Task: estimate the r2SCAN on HSE06 geometries result for Be on Ga's site next to Fe on Ga's site in wurtzite GaN (P63mc) (charge 0, spin 3, about C1 symmetry, nucleus: Be with 3 N at 1.71 to 1.72 Å, part of the defect, 3.16 Å from the atom with the most spin) (remark: a state with opposed spins is lower; not HSE06's ground state).
Answer: ⁹Be Fermi contact parameter -0.31 MHz, ⁹Be anisotropic hyperfine parameter b (A∥ = a + 2b) -0.26 MHz, ⁹Be nuclear quadrupolar coupling constant CQ 2.00 MHz and ∫(ρ↑ − ρ↓) dV over the atom's Voronoi cell 0.018 electrons

Q: What does r2SCAN on HSE06 geometries give for Be on Al's site next to Si on Al's site in wurtzite AlN (P63mc) (charge +1, spin 1/2, about Cs symmetry, nucleus: Be with 3 N at 1.70 to 1.78 Å, part of the defect, 2.59 Å from the atom with the most spin)?
A: The ⁹Be Fermi contact parameter is 2.11 MHz, the ⁹Be anisotropic hyperfine parameter b (A∥ = a + 2b) is -0.55 MHz, the ⁹Be nuclear quadrupolar coupling constant CQ is 1.95 MHz and the ∫(ρ↑ − ρ↓) dV over the atom's Voronoi cell is 0.007 electrons.

Q: What does DD-PBE0 on HSE06 geometries give for a nearest-neighbor Be_Si–Ge_Si pair in 4H-carborundum (4H polytype, charge -1, spin 1/2, on the hexagonal site of Si and the hexagonal site of Si, about C1 symmetry, nucleus: Be with 3 C at 1.83 to 1.84 Å, part of the defect, 2.23 Å from the atom with the most spin)?
A: The ⁹Be Fermi contact parameter is 2.05 MHz, the ⁹Be anisotropic hyperfine parameter b (A∥ = a + 2b) is -1.36 MHz, the ⁹Be nuclear quadrupolar coupling constant CQ is 1.56 MHz and the ∫(ρ↑ − ρ↓) dV over the atom's Voronoi cell is 0.052 electrons.

Task: estimate the HSE06 result for Al on C's site next to Be on C's site in C (Fd-3m) (charge 0, spin 1/2, about Cs symmetry, nucleus: Be with 6 C at 1.63 to 1.89 Å and 1 Al at 1.94 Å, part of the defect, 3.4 Å from the atom with the most spin).
Answer: ⁹Be Fermi contact parameter 0.69 MHz, ⁹Be anisotropic hyperfine parameter b (A∥ = a + 2b) -0.30 MHz, ⁹Be nuclear quadrupolar coupling constant CQ 1.55 MHz, electric field gradient asymmetry parameter 0.17, ∫(ρ↑ − ρ↓) dV over the atom's Voronoi cell 0.008 electrons and Np↑ − Np↓ in the atom's PAW sphere 0.008 electrons

Task: estimate the HSE06 result for a nearest-neighbor Be_Ga–Ge_Ga pair in beta-gallia (No. 12) (charge +1, spin 1/2, on the Ga site with 4 O at a mean 1.84 Å and the Ga site with 4 O at a mean 1.84 Å, about C1 symmetry, nucleus: Be with 4 O at 1.60 to 1.90 Å, part of the defect, 1.9 Å from the atom with the most spin).
Answer: ⁹Be Fermi contact parameter 2.51 MHz, ⁹Be anisotropic hyperfine parameter b (A∥ = a + 2b) -1.14 MHz, ⁹Be nuclear quadrupolar coupling constant CQ 1.11 MHz, electric field gradient asymmetry parameter 0.45, ∫(ρ↑ − ρ↓) dV over the atom's Voronoi cell -0.006 electrons and net s-electron spin within the atom's projector augmented-wave sphere -0.002 electrons